First-principles data

| compound | space group | system | functional | result |
|---|---|---|---|---|
| W2SSe2Te | P3m1 | +1.6% biaxial strain in the (0001) plane | rev-vdW-DF2 | total energy per atom referenced to zero strain 6.546 meV atom⁻¹; average of the two in-plane principal stresses (tension taken as positive) 3.292 GPa |
| ordered In0.4Ga0.6As0.4Sb0.6 | R3m, #160 | (0001) plane strained biaxially by +0.8% | GAM | total energy per atom referenced to zero strain 0.902 meV atom⁻¹; average of the two in-plane principal stresses (tension taken as positive) 0.681 GPa |
| LuY3La2O9 | P3m1, #156 | ε_[0001] = -2.4%, uniaxial | r2SCAN meta-GGA | total energy per atom referenced to zero strain 3.224 meV atom⁻¹; stress along the uniaxial loading direction (positive for tension) -2.709 GPa |
| NaBiTi2O6 | R3 | -2.4% biaxial strain in the (0001) plane | PET-OMAD-S (machine-learned potential) | total energy per atom referenced to zero strain 13.77 meV atom⁻¹; average of the two in-plane principal stresses (tension taken as positive) -8.195 GPa |